{"compound": "W3ReS4Se4", "space_group": "P3m1", "method": "PBE+D3(BJ)", "density of states within about 0.4 eV of the Fermi level [states/eV per atom]": 0.235}
{"compound": "AlCdZr4C2", "space_group": "P-6m2, #187", "method": "DFT-PBEsol", "density of states within about 0.2 eV of the Fermi level [states/eV per atom]": 0.583}